DFT results

compound & space group & case & functional & remark & ²⁹Si isotropic hyperfine coupling constant [MHz] & A_dip(²⁹Si) (A∥ = A_iso + 2A_dip) [MHz] \\
\hline
silicon-I & - & substitutional tellurium impurity neighboring fluorine at an interstitial site, charge 0, spin 1/2, about C3v symmetry, nucleus: Si with 4 Si at 2.36 Å, 4.49 Å from the atom with the most spin, mean of 3 alike & DD-PBE0 on HSE06 geometries & the cell is far too small for this state; sensitive to the k-mesh; the isotropic part lacks core polarization & -24.0 & -0.01 \\
4H-silicon carbide & - & gallium-for-silicon substitution neighboring a carbon interstitial, 4H polytype, charge 0, spin 1/2, on the quasi-cubic site of Si, about Cs symmetry, nucleus: Si with 5 C at 1.84 to 1.98 Å, 1.97 Å from the atom with the most spin & HSE06 & the isotropic part lacks core polarization & 34.6 & 1.87 \\
beta-Si3N4 & P63/m & Si on N's site next to Ti on Si's site, charge +2, spin 3/2, on the N site with 3 Si at a mean 1.74 Å, about Cs symmetry, nucleus: Si with 4 N at 1.72 to 1.79 Å, 3.5 Å from the atom with the most spin, mean of 2 alike & DD-PBE0 on HSE06 geometries & the ground state is unsure; the isotropic part lacks core polarization & -5.47 & -0.48 \\
sinoite (disilicon dinitride oxide) & - & cobalt-for-silicon substitution, charge -1, spin 2, about C1 symmetry, nucleus: Si with 1 O at 1.63 Å and 3 N at 1.68 to 1.74 Å, 2.96 Å from the atom with the most spin & PBEsol on HSE06 geometries & the isotropic part lacks core polarization & -2.02 & -0.43 \\
HfSiO4 & I41/amd & Si on Hf's site next to Si on Hf's site, charge +2, spin 1, about C1 symmetry, nucleus: Si with 4 O at 1.60 to 1.71 Å, part of the defect, 7.06 Å from the atom with the most spin & PBEsol on HSE06 geometries & the isotropic part lacks core polarization & 0.01 & -0.05 \\
low quartz (silica) & - & zirconium-for-silicon substitution neighboring an oxygen interstitial, charge +1, spin 1/2, about C1 symmetry, nucleus: Si with 4 O at 1.60 to 1.64 Å, 3.52 Å from the atom with the most spin & DD-PBE0 on HSE06 geometries & the isotropic part lacks core polarization & -0.19 & -0.32 \\
zinc-blende SiGe & - & zinc-for-silicon substitution, an ordered alloy, charge -1, spin 1/2, about Cs symmetry, nucleus: Si with 4 Ge at 2.40 to 2.41 Å, 6.05 Å from the atom with the most spin, mean of 2 alike & r2SCAN on HSE06 geometries & probably depends on the cell's size; the isotropic part lacks core polarization & -12.4 & -3.94 \\
tetragonal zirconium silicate & No. 141 & phosphorus-for-silicon substitution neighboring the silicon vacancy, charge 0, spin 1/2, about Cs symmetry, nucleus: Si with 4 O at 1.62 to 1.64 Å, 4.32 Å from the atom with the most spin, mean of 2 alike & HSE06 & the isotropic part lacks core polarization & 0.58 & -0.13 \\